Calculated properties

When cluster of 3 Co atoms on Si(111) terminated by a single H on each top Si atom (minimum-energy geometry found, adsorbate–surface reaction allowed) is calculated with PBEsol (remark: the same calculation in r2SCAN+rVV10 missed its lab check; an atom lies within the surface; includes the cost of raising sunken adatoms to the surface; it reacts with the surface, and a lower structure may well be missing), the E_b = [n E_adatom/slab − E_cluster/slab − (n − 1) E_slab]/n is 0.38 eV.
We ran PBEsol on interstitial Na in hexagonal La2O3 (P-3m1) (in the lowest form on its migration path) (remark: not checked against measurements) and found that its relaxation volume ΔV_rel of the +1 charge state, Fermi energy at the valence band edge is 6.4 Å3 and its relaxation volume for q = +1, E_F at the CBM is 6.7 Å3.
When a C-for-O substitution adjacent to a C-for-O substitution (C(O)–C(O)) in monoclinic hafnia (charge +1, spin 1/2, on the O site with 3 Hf at a mean 2.08 Å and the O site with 3 Hf at a mean 2.08 Å, about C1 symmetry, nucleus: Hf with 6 O at 2.05 to 2.21 Å and 1 C at 2.36 Å, 2.36 Å from the atom with the most spin) is calculated with r2SCAN on HSE06 geometries (remark: hardly checked against measurements for such a metal; the orbital term is left out, and may be large; the isotropic part lacks core polarization), the Hf-177 isotropic HFCC is -14.6 MHz and the axial hyperfine constant b of hafnium-177 with A∥ = a + 2b is 1.96 MHz.
When the reaction O-H* + ZrCp(NMe2)3 → O-Zr(C5H5)(NMe2)2* + HNMe2 (with further changes of bonds; ZrCp(NMe2)3 = (cyclopentadienyl)tris(dimethylamido)zirconium) on amorphous SiO2 with 4.1 OH per nm² (1.45 nm² cell) is calculated with ωB97M-V//r2SCAN+rVV10 (remark: not checked against measurements; one patch of a glass that a learned potential made; other bonds change too; the slab has a lower form), the ΔE_rxn (separated reactants → separated products) is -2.20 eV.
We ran harmonic transition-state theory on optB88-vdW//rev-vdW-DF2 on the reaction Ru(PF2)2(PF3)2* → Ru(PF2)2(PF3)* + PF3* on Ru(0001) (remark: the same calculation in rev-vdW-DF2 missed its lab check on barriers) and found that its log10 of the forward rate coefficient in s⁻¹ at 200 °C is 5.4, its log10 of the forward rate coefficient in s⁻¹ at 300 °C is 6.6 and its log10 of the forward rate coefficient in s⁻¹ at 400 °C is 7.5.
When a surface N atom (bonded to 3 Si, and to Hf of the adsorbate; 1.2 Å below the adsorbate-free surface's top heavy atom) beside the adsorbed product of the step N-Hf(NH2)(NMe2)2* + NH3 → N-Hf(NH2)2(NMe2)* + HNMe2 (earlier: Hf(NMe2)4 binds at N-H and loses NMe2 as HNMe2, then NH3 replaces the grafted group's NMe2 with NH2, releasing HNMe2) on β-Si3N4(0001) (6.0 NH2/nm², 6.0 NH/nm²) (adsorbed at a surface density of 0.67 × 10¹⁴ per cm²) is calculated with r2SCAN+rVV10 (remark: the product may have lower forms), the minimum N–Si bond length is 1.73 Å, the N-Si bond length (max) is 1.77 Å and the d(N–Hf_ads) is 2.75 Å.
We ran r2SCAN on a Ge-for-Ti substitution (Ge(Ti)) in TiSi2 (titanium disilicide) (#63) and found that its defect relaxation volume (216-site supercell) is 10.0 Å3, its nearest defect atom–Si distance is 2.46 Å, its Ge defect-atom offset from the site center, Δr is 0.40 Å and its Bader charge of the Ge defect atom is 0.02 e.
When a Ga atom (bonded to 4 O; 3.09 Å from the defect) at interstitial H (charge -1; as H on metal; nearest metals Ga at 1.5 Å, Ga at 2.8 Å, Zn at 3.0 Å, Ga at 3.1 Å and Zn at 3.7 Å) in amorphous InGaZnO4 with a low mass density of 5.24 g cm⁻³ is calculated with r2SCAN (remark: such values missed their lab check; a learned potential made the glass; usually not the lowest form at this charge), the ⁷¹Ga QCC (C_Q) is -13.9 MHz and the η_Q is 0.83.